DFT results

Crystal & Space group & Case & Theory & Computed bandgap energy [eV] \\
\hline
InSc₂YN₄ & P2/m & - & DFT (PBEsol) & 0.69 \\
MoWO₆ & - & two-dimensional structure & HSEsol & 2.31 \\
Li₂Ca & I4/mmm & - & DFT-LDA & 0.00 \\
Sn3Si2GeO12 & P1 & - & HSE06@PBE & 4.22 \\
NiCu7In4 & P-3m1 & - & revTPSS & 0.00 \\
Ge₈SSe₇ & Pm & -1.5% isotropic strain within the (001) plane & HSE06@PBE & 0.85 \\
Ga₂TeSe & - & two-dimensional structure & DFT (PBEsol) & 1.62 \\
SnHfS₄ & P3̄m1 & under uniaxial strain of +1.6% in the [112̄0] direction, other dimensions fixed & r2SCAN meta-GGA & 1.35 \\
FeCoCTe & Pmn2₁ & - & HSE06 hybrid DFT & 0.00 \\
SnGe₃Te₄ & C2/m & - & DFT (PBEsol) & 0.15 \\
Nb₃WS₇Se & P3m1 & P = 3 GPa & PBE+D3(BJ) & 0.00 \\
K3NaCr2O8 & P-3m1 & at 3 GPa & DFT (PBE) & 2.90 \\
TaY₃O₇ & Cmcm & +2% isotropic strain within the (001) plane & DFT (PBE) & 3.51 \\
CuRh & Pmmn & - & DFT (PBE) & 0.00 \\
ScSbTe₃ & - & two-dimensional structure & PBE+rVV10L & 0.72 \\
SbOBr & Pnma & - & HSE06@PBE & 3.08 \\